DFT results

Rb2CuCl7 in I4/mmm by r²SCAN+rVV10 → electron density-of-states effective mass 2.0 m_e, electron effective density of states (Nc) at 300 K 7.1e+19 per cm³, energy separation to the next conduction band 1.68 eV, effective hole mass 1.7 m_e, hole DOS mass m_dh 10 m_e, 300 K effective density of valence-band states N_V 8.3e+20 per cm³
BaHf2O5 in C2/m, no. 12 by r2SCAN → electron density-of-states effective mass 1.3 m_e, electron effective density of states (Nc) at 300 K 3.5e+19 per cm³, energy separation to the next conduction band 0.22 eV, effective hole mass 4.9 m_e, hole DOS mass m_dh 5.7 m_e, 300 K effective density of valence-band states N_V 3.4e+20 per cm³